First-principles data

clean (001)-oriented monoclinic HfO2 surface, surface Hf atom (bonded to 5 O, and to Cl of the adsorbate; 0.8 Å below the adsorbate-free surface's top heavy atom; one of 2 alike) beside reacted SiCl4 (split into Cl3Si (on Hf and O) and Cl (on Hf)), at a coverage of 0.95/nm² by PBEsol ΔSCF on r²SCAN+rVV10 geometries (remark: its lab check passed, but had no case like this; the surface is metastable, as it has a lower form; includes a rearrangement of the slab; other products may be lower; less sure for a transition metal in a compound) => ΔE_B(Hf 4f7/2) relative to the substrate line -0.15 eV